DFT results

When Ta₃Mo₁₃ in Pm3̄m is calculated with r²SCAN, the C12 is 154.4 GPa and the C44 is 96.68 GPa.

When FeCoPdNi in P4mm is calculated with GGA-PBEsol, the C12 is 76.96 GPa, the C13 is 166.9 GPa, the C33 is 300.9 GPa, the C44 is 131.0 GPa, the highest spin moment of any atom is 2.745 μB and the ν (Hill average) is 0.300.

When TiVFeCo in F4̄3m is calculated with GGA-PBEsol, the C12 is 171.8 GPa, the C44 is 71.65 GPa, the highest spin moment of any atom is 1.034 μB, the ν (Hill average) is 0.355, the polycrystalline longitudinal sound velocity is 6.478 km s⁻¹ and the vt (polycrystal) is 3.075 km s⁻¹.

We ran GGA-PBEsol on TiNbVSn in F4̄3m and found that its C12 is 130.4 GPa, its C44 is 61.13 GPa, its highest spin moment of any atom is 0.819 μB, its ν (Hill average) is 0.360, its polycrystalline longitudinal sound velocity is 5.225 km s⁻¹ and its vt (polycrystal) is 2.441 km s⁻¹.